When neutral Pt_{Mo} in Ti₃Mo₂Pt (space group P4/mmm) (24-atom simulation cell) is calculated with HSE06, the near-Fermi-level density of states (DOS, window half-width ≈ 0.4 eV) is 0.612 states/eV per atom.
When Pb_{Sn} in Y₁₀In₃Sn₃ (space group P6̄2m) (substitution level 1/6) is calculated with HSE06, the near-Fermi-level density of states (DOS, window half-width ≈ 0.4 eV) is 0.516 states/eV per atom.
We ran LDA on Ba₃As₂S₈ (space group P3̄m1) and found that its calculated electronic band gap is 1.0 eV.
When Rb2KNb3O9 (space group P3m1) is calculated with PBEsol, the mean atomic volume is 13 A^3/atom.